DFT results

DFT-r2SCAN run on TiNbMn4 (P-3m1) finished: average bond length from Ti to its 16 closest atoms = 2.803 angstrom
DFT-r2SCAN run on TiNbCoSi2 (C2/m) finished: average bond length from Ti to its 16 closest atoms = 2.883 angstrom